low-density amorphous InGaZnO4 (5.53 g/cm³), O atom (bonded to 1 In and 3 Zn; 3.67 Å from the defect) at interstitial H (charge -1; as a hydroxyl; nearest metals In at 2.5 Å, Ga at 2.5 Å, Ga at 2.6 Å, Zn at 2.6 Å and In at 3.1 Å) by r²SCAN (remark: not checked against measurements; a learned potential made the glass; metals trap two of the electrons, and in HSE06 such forms are almost never as stable as charge +1; includes a lasting rearrangement of the glass; without the cell's charged background, about 0.2 eV higher per unit of positive charge; with the core hole its sign may differ) -> O 1s BE shift (initial state only) vs. mean O BE of the defect-free film 0.09 eV, O 1s BE shift (initial state only, same atom, defective minus pristine) -0.15 eV